Computed values

Compound & Symmetry & Theory & Result \\
\hline
ScGd$_3$O$_6$ & No. 148 & r²SCAN & elastic stiffness C11 252 GPa; elastic stiffness C12 95.9 GPa; elastic stiffness C13 117 GPa; elastic stiffness C33 192 GPa; elastic stiffness C44 58.5 GPa; elastic stiffness C14 -3.1 GPa \\
LiCuVO$_4$ (lithium copper vanadate) & No. 74 & r²SCAN & elastic stiffness C11 223 GPa; elastic stiffness C12 80.1 GPa; elastic stiffness C13 71.9 GPa; elastic stiffness C22 266 GPa; elastic stiffness C23 76.4 GPa; elastic stiffness C33 95.6 GPa \\
AgPt$_5$Sc$_6$ & No. 71 & r²SCAN & elastic stiffness C11 202 GPa; elastic stiffness C12 117 GPa; elastic stiffness C13 98.8 GPa; elastic stiffness C22 180 GPa; elastic stiffness C23 120 GPa; elastic stiffness C33 196 GPa \\
Rh$_{14}$FeMg & No. 123 & r²SCAN & elastic stiffness C11 450 GPa; elastic stiffness C12 115 GPa; elastic stiffness C13 183 GPa; elastic stiffness C33 368 GPa; elastic stiffness C44 166 GPa; elastic stiffness C66 98.2 GPa \\
C$_{18}$H$_{42}$N$_4$O$_4$ & No. 2 & r²SCAN+rVV10 & elastic stiffness C24 -16.2 GPa; elastic stiffness C25 9.7 GPa; elastic stiffness C26 -14.2 GPa; elastic stiffness C34 -4.3 GPa; elastic stiffness C35 1.7 GPa; elastic stiffness C36 -4.8 GPa \\
Al$_3$Pd$_4$MgLa$_2$ & No. 115 & r²SCAN & elastic stiffness C11 117 GPa; elastic stiffness C12 76.1 GPa; elastic stiffness C13 86.0 GPa; elastic stiffness C33 114 GPa; elastic stiffness C44 24.0 GPa; elastic stiffness C66 6.6 GPa \\
La4Ni3In16 & P4/mmm & r²SCAN & elastic stiffness C11 120 GPa; elastic stiffness C12 38.0 GPa; elastic stiffness C13 40.9 GPa; elastic stiffness C33 118 GPa; elastic stiffness C44 23.9 GPa; elastic stiffness C66 40.1 GPa \\
C$_8$H$_6$Br$_4$ & No. 2 & r²SCAN+rVV10 & elastic stiffness C45 -0.3 GPa; elastic stiffness C46 0.6 GPa; elastic stiffness C56 0.4 GPa \\
AlSiSe$_3$ & No. 162 & r²SCAN+rVV10 & elastic stiffness C11 143 GPa; elastic stiffness C12 36.7 GPa; elastic stiffness C13 7.5 GPa; elastic stiffness C33 32.5 GPa; elastic stiffness C44 6.0 GPa; elastic stiffness C15 2.1 GPa \\
Ca2Mg2CuP3 & P63/mmc & r²SCAN & elastic stiffness C11 148 GPa; elastic stiffness C12 44.0 GPa; elastic stiffness C13 31.5 GPa; elastic stiffness C33 108 GPa; elastic stiffness C44 48.1 GPa \\
VNi9Ga2 & P4/mmm & r²SCAN & elastic stiffness C11 299 GPa; elastic stiffness C12 175 GPa; elastic stiffness C13 176 GPa; elastic stiffness C33 295 GPa; elastic stiffness C44 139 GPa; elastic stiffness C66 136 GPa \\
AuYLaSi$_3$ & No. 69 & r²SCAN & elastic stiffness C11 226 GPa; elastic stiffness C12 52.5 GPa; elastic stiffness C13 75.9 GPa; elastic stiffness C22 142 GPa; elastic stiffness C23 53.6 GPa; elastic stiffness C33 223 GPa \\
Ag2CuP2O7 & C2/c & r²SCAN & elastic stiffness C44 20.0 GPa; elastic stiffness C55 6.9 GPa; elastic stiffness C66 21.3 GPa; elastic stiffness C15 11.9 GPa; elastic stiffness C25 6.9 GPa; elastic stiffness C35 17.9 GPa \\
CaMg4S5 & C2/m & r²SCAN & elastic stiffness C11 144 GPa; elastic stiffness C12 38.9 GPa; elastic stiffness C13 41.5 GPa; elastic stiffness C22 144 GPa; elastic stiffness C23 40.4 GPa; elastic stiffness C33 138 GPa \\
TaHf$_2$C$_2$ & No. 15 & r²SCAN & elastic stiffness C44 134 GPa; elastic stiffness C55 187 GPa; elastic stiffness C66 112 GPa; elastic stiffness C15 -30.2 GPa; elastic stiffness C25 3.5 GPa; elastic stiffness C35 -3.2 GPa \\
Bi$_2$Zr$_3$Te & No. 63 & r²SCAN & elastic stiffness C11 146 GPa; elastic stiffness C12 50.0 GPa; elastic stiffness C13 65.0 GPa; elastic stiffness C22 179 GPa; elastic stiffness C23 39.5 GPa; elastic stiffness C33 200 GPa \\